Simulation summary

When AlAgZr (space group Imma) is calculated with r²SCAN, the net magnetic moment μ is 0.37 Bohr magnetons per atom.
We ran r²SCAN on Zn5Al3 (space group R-3m) and found that its average volume per atom is 15.1 Å³/atom.
When Pt9Fe2Cr (space group P4/mmm) is calculated with r²SCAN, the maximum spin moment within an atomic sphere is 3.58 Bohr magnetons.
When YbSr2SbBr3 (space group P4/mmm) is calculated with r2SCAN+rVV10, the EFG tensor eigenvalue Vzz for Sr is -8.97 ×10²¹ V/m², the strontium electric field gradient (EFG) asymmetry parameter is 0.20, the Sr NQCC (absolute value) is 66.1 MHz, the highest-frequency Sr NQR line is 11.0 MHz, the EFG tensor eigenvalue Vzz for Sb is 4.67 ×10²¹ V/m² and the antimony electric field gradient (EFG) asymmetry parameter is 0.00.
When Zn9Au2Ba (space group I4_1/amd) is calculated with r²SCAN, the N(EF) with SOC is 0.32 per eV per atom.
We ran r²SCAN on Ca2Pd2In (space group Cmmm) and found that its ρλ figure of merit along the worst transport axis is 18.8 ×10⁻¹⁶ Ω m².
When monoclinic samarium oxymolybdate is calculated with r²SCAN, the electron m* at 8° relative to the c axis is 4.2 m0, the me* (8° from a*) is 22 m0 and the electron effective mass along the b axis is 31 m0.
When AlK2CsAs2 (space group Ibam) is calculated with r2SCAN+rVV10, the energy above the hull (EAH) is 52 meV per atom, the cohesion energy is 2.72 eV/atom and the calculated density is 3.22 g/cc.
When Pd4LaAs2 (space group P4_2/mnm) is calculated with r²SCAN, the perceptual lightness L* is 76, the CIELAB a* (+ red, − green) is 2, the CIELAB b* is 4 and the CIE 1976 a,b chroma is 4.
We ran r²SCAN on CuTiGe2 (space group P4/nmm) and found that its N(EF) is 0.50 per eV per atom.
When Al3PdY2 (space group P6_3/mmc) is calculated with r²SCAN, the ρλ figure of merit along the worst transport axis is 17.9 ×10⁻¹⁶ Ω m².
We ran r²SCAN on Pd4MnNb (space group C2/m) and found that its niobium 4d occupation number per atom is 4.1, its barycentre of the filled part of the Nb 4d band referenced to the Fermi energy is -2.61 eV, its manganese 3d occupation number per atom is 5.4, its barycentre of the filled part of the Mn 3d band referenced to the Fermi energy is -3.22 eV, its palladium 4d occupation number per atom is 9.3 and its barycentre of the filled part of the Pd 4d band referenced to the Fermi energy is -3.14 eV.
We ran r2SCAN shifted to the HSE06 gap on NbNa3F8 (space group C2/c) and found that its photon energy hν at the 1 per micron onset of direct absorption is 6.60 eV, its calculated blueshift of the absorption onset from the bandgap is 0.35 eV, its photon energy hν at the 10 per micron onset of direct absorption is 7.34 eV, its α_direct at λ = 589 nm is 0.00 per μm and its limiting efficiency of a 0.5-micrometre-thick solar cell based on the direct absorption spectrum is 0.0 %.
When ZrTi3Ge2 (space group I4mm) is calculated with r²SCAN, the 11 component of the elastic stiffness tensor in Voigt notation is 173 GPa, the 12 component of the elastic stiffness tensor in Voigt notation is 117 GPa, the 13 component of the elastic stiffness tensor in Voigt notation is 78.4 GPa, the 33 component of the elastic stiffness tensor in Voigt notation is 283 GPa, the 44 component of the elastic stiffness tensor in Voigt notation is 76.5 GPa and the 66 component of the elastic stiffness tensor in Voigt notation is 128 GPa.
When MnCuTeSe (space group R3m) is calculated with r2SCAN+rVV10, the N(EF) with SOC is 0.46 per eV per atom.
When Ag2CaSrP2 (space group P-3m1) is calculated with r²SCAN, the B/G is 1.67, the longitudinal wave velocity is 4.78 km s⁻¹, the shear wave velocity is 2.76 km s⁻¹, the average sound velocity is 3.07 km s⁻¹, the Debye temperature is 326 K and the minimal lattice thermal conductivity (k_min) is 0.73 W m-1 K-1.
When Zn2AgBa2 (space group C2/m) is calculated with r²SCAN, the average volume per atom is 31.6 Å³/atom.
We ran r²SCAN on Mo6W3V (space group P2_1/m) and found that its partial DOS of V 3d states at EF per eV and V atom is 0.54, its partial DOS of W 5d states at EF per eV and W atom is 0.32 and its partial DOS of Mo 4d states at EF per eV and Mo atom is 0.45.
We ran r²SCAN on PtPd3W2 (space group Pmm2) and found that its avg. Bader charge (W) is 0.98 e, its avg. Bader charge (Pd) is -0.41 e and its avg. Bader charge (Pt) is -0.73 e.
When CuRhCoTi (space group Pmmm) is calculated with r²SCAN, the absorption cross section per unit volume of a small sphere in water from 400 to 700 nm is 7.8 μm²/μm³ and the absorption cross section per unit volume of a small sphere in water from 700 to 1350 nm is 2.2 μm²/μm³.
When SnAg2La (space group P6_3/mmc) is calculated with r²SCAN, the avg. Im ε_inter for λ from 800 to 2500 nm is 23.
We ran r2SCAN+rVV10 on CuRb2Cl3F (space group Amm2) and found that its nearest-neighbour bond length d(Cu–F) is 1.91 Å, its nearest-neighbour bond length d(Cu–Cl) is 2.23 Å and its nearest-neighbour bond length d(Rb–F) is 2.91 Å.
When Ti3Rh2Ir (space group P4/mmm) is calculated with r²SCAN, the absorption cross section per unit volume of a small sphere in water from 400 to 700 nm is 9.9 μm²/μm³ and the absorption cross section per unit volume of a small sphere in water from 700 to 1350 nm is 5.0 μm²/μm³.
We ran r²SCAN on In5RuSc6 (space group Cmmm) and found that its E_form is -0.54 eV/atom.